Compound, Symmetry, Functional, Remark, Result
Sr4CoFeN4, C2/m, DFT (r2SCAN), the magnetic order is undecided, maximum atomic magnetic moment μ_max 2.09 μ_B; magnetic polarization J 0.01 T; magnitude of the spin polarization at the Fermi level 32 %; ferromagnetic stabilization energy relative to the lowest competing magnetic order -91 meV per magnetic atom
LaGeP₂, "P1, #1", r²SCAN+rVV10, -, average volume per atom 22.7 Å³/atom
CoSbO₃, "Pca2₁, #29", r²SCAN+U+rVV10, -, density 6.24 g/cm³; ΔE vs. competing phases 57 meV atom⁻¹
GaIr₈Ti₃(001) slab, "P4/mmm, #123", DFT (r2SCAN), -, WF 3.88 eV